First-principles data

Crystal	Symmetry	System	Theory	Remark	E_form [eV]
Cd5ZnS4Se2	Cm, No. 8	neutral V_Cd (site 4 of 5), 24-atom simulation cell, with respect to the elemental phases	HSE	doubtful: it includes the strain energy of another functional's geometry	4.72
Zr3TaC2N2	R-3m, No. 166	neutral N_C, 32-atom simulation cell, with respect to the elemental phases	HSE	doubtful: it includes the strain energy of another functional's geometry	-1.06